With derived from AMSET without the carriers' screening of phonons (r²SCAN's bands fitted to HSE06's, with spin-orbit coupling), and from the phonons' Boltzmann equation (r²SCAN+rVV10), we obtain for CdGaSbS (space group R3m, rhombohedral) a ZT_max (n-type, T = 600 K, κ_ph scaled from 300 K) of 0.080. With DFT-r2SCAN, we obtain for the Ni5Os2(010) surface (space group C2/c, monoclinic) (no spin) a surface energy γ of 2.75 J m-2. Calculations on monoclinic AlNbO4 (space group C2/m, monoclinic) (gap: HSE06, wavelength: 589, thickness: 500) with r²SCAN with independent particles and HSE06's gap, where absorption reaches 1 per μm (remark: by direct transitions alone, 0.25 eV above the indirect gap) yield a photon energy at which the absorption coefficient reaches 1 μm⁻¹ of 5.37 eV. Calculations on In2SnS (space group I-42d, tetragonal) with HSE06+D3 yield a calculated electronic band gap of 0.42 eV.